First-principles data

compound, symmetry, case, method, result
AuNb7, Im-3m, -, PET-OMAD-S (machine-learned potential), bulk modulus K 164 GPa
SnNi2Lu, Fm-3m, at the lattice parameters of LuPd2Sn, LDA, theoretical band-gap energy 0.0 eV
B3 BeTe, -, P = 4 GPa, PBEsol, cell volume per atom 21 Å^3/atom
AlMo3, Pm-3m, -, PBE, cell volume per atom 16 Å^3/atom